Computed values

At the MACE-MPA-0 (machine-learned potential) level, cubic W<sub>6</sub>PtAl (Pm-3, no. 200) (remark: without LO-TO splitting) shows a maximum zone-center phonon frequency (no LO-TO splitting) of 320 cm⁻¹.